compound; system; functional; remark; reaction energy per molecule (from the uncoated surface and the gas, negative if favourable) [eV]
clean rutile TiO₂ (110) surface; ordered monolayer of the carboxylic acid C8H8O2 (R-COOH → RCOO* + H*, R = benzyl, H* on a surface anion), 2.61 molecules per nm², 1 per cell; r2SCAN+rVV10 on rev-vdW-DF2 geometries; "not checked against measurements; sensitive to the slab's thickness"; -2.47